{"formula": "monoclinic KRh(PO4)2", "sg": "C2/m, monoclinic", "xc": "DFT (r2SCAN)", "formation energy [eV per atom]": -1.86}
{"formula": "Cs4ICl3", "sg": "P4/mmm", "xc": "a fit to the RPA's screening (on r²SCAN's bands)", "inverse range of the screening [Å⁻¹]": 1.24}
{"formula": "Na2U3O10", "sg": "I4/mmm", "case": "no spin", "xc": "r²SCAN+U", "calculated band gap [eV]": 1.49}
{"formula": "monoclinic YCdO2Cl", "sg": "P2/m, monoclinic", "xc": "r²SCAN+U", "density [g/cm³]": 5.28}